SnSi3(11-20) [R3m] (4.0 Å slab, dangling bonds saturated with H) was studied in HSEsol, where its ionization energy equals 5.51 eV.

Within LDA, a 2D form of Sn4Pb3GeSe8 (remark: doubtful) is found to have an ionization energy of 4.12 eV.

scheelite-type thorium germanate(001) (t_film = 8.6 Å) was studied in HSE06, where its ionization energy equals 7.85 eV.

Within PBEsol, the (100) surface of PbBr2 [P42/mnm] (17.6 Å film) is found to have an ionization energy of 6.54 eV.

ferroelectric lithium tantalate(11-20) [R3c] (t_film = 10.3 Å) was studied in PBEsol, where its ionization energy equals 6.79 eV.

A 2D form of 3R-MoSSe [R3m] (2L) was studied in PBE+D3(BJ) (remark: doubtful), where its ionization energy equals 5.78 eV.

SnGe2SeTe2(010) [Cm] (t_film = 10.4 Å) was studied in PBEsol, where its ionization energy equals 4.60 eV.

A substitutional Si impurity at the As site (Si_As) (site 3 of 3) in a sheet of Ge2AsP (doped with 16.7% silicon) was studied in HSE03 (remark: doubtful), where its ionization energy equals 5.78 eV.

A sheet of WMoS2Te2 [Cm] (1 layer) was studied in LDA, where its ionization energy equals 5.36 eV.

Within PBE, rutile-type silicon dioxide(100) (t_film = 6.3 Å) is found to have an ionization energy of 8.73 eV. When SiO2 (amorphous) is measured, the ionisation energy is 9.4 eV.

The (100) surface of LaLuS3 [P21/m] (13.7 Å film) was studied in PBE, where its ionization energy equals 5.57 eV.

In2GaN3(100) [Cmc21] (t_film = 10.4 Å) was studied in HSE06@PBE, where its ionization energy equals 5.89 eV.